| Crystal | Case | Theory | Mean In-O bond length [angstrom] | Mean In-C bond length [angstrom] | Mean In-N bond length [angstrom] | Closest intermolecular C···H contact [angstrom] | Shortest nonbonded H...H distance between molecules [angstrom] | Closest intermolecular N···H contact [angstrom] |
|---|---|---|---|---|---|---|---|---|
| solid In2(C2H6NO)2(Et)4 (C2H6NO has SMILES NCC[O-]) | molecular crystal, space group P21/c, 2 formula units per primitive cell, hypothetical packing copied from the Al analogue | rev-vdW-DF2 | 2.230 | 2.197 | 2.509 | 2.50 | 2.12 | 2.84 |